When orthorhombic N₂STi₂ (Cmc2₁) is calculated with evGW0@PBEsol, the calculated smallest direct gap is 3.164 eV.